[ωB97M-V/SMD//B3LYP-D4] acid hydrolysis of the Si–C bond in the low-k organosilicate cluster model Si(OH)₃-CH₃ by aqueous H₃O⁺, 1 further explicit water, etchant at 1 mol/L, an alternative to the lowest path found, direct path with no adduct (remark: this method missed its lab check; with so few waters the barrier may be far off): ΔG‡(25 °C, largest rise from reactants or any earlier minimum) = 165.4 kJ mol⁻¹
[ωB97M-V/C-PCM//B3LYP-D4] wet-chemical oxidation of the Ge-H bond in GeH(GeH₃)₂-H (cluster model for Ge) with an aqueous Br₂ solution, concerted oxidation with 3 additional explicit waters, etchant concentration 1 mol L⁻¹ (remark: this method missed its lab check; rough, as its top isn't a saddle; ωB97M-V's barriers for Ge and SiGe are far above those from measured etch rates): ΔG‡(25 °C, largest rise from reactants or any earlier minimum) = 41.9 kJ mol⁻¹, log10 of the pseudo-first-order Eyring rate constant per bond in s⁻¹ at 25 °C and 1 mol/L etchant = 5.4
[r²SCAN-D4/SMD//B3LYP-D4] H₃PO₄ attack on SiF₃-CH₂SiH₃ (a cluster representing SiC or SiCO) in water leading to Si–C cleavage, extra explicit waters: 3, etchant: 1 M, mechanism: associative, path: alternative to the lowest found (remark: this method missed its lab check): ΔG‡(25 °C, largest rise from reactants or any earlier minimum) = 138.1 kJ mol⁻¹
[ωB97M-V/C-PCM//B3LYP-D4] aqueous-phase hydrolysis of the Si-N linkage by water in the SiF₃-NHCH₃ cluster representing SiCN, extra explicit H2O: 3, medium: pure water, mechanism: associative (remark: this method missed its lab check; ωB97M-V's Si-N barriers are far below those from measured etch rates): ΔG‡(25 °C, largest rise from reactants or any earlier minimum) = 46.8 kJ mol⁻¹, lg(k/s⁻¹) per bond from Eyring theory in pure H2O at 25 °C = 4.6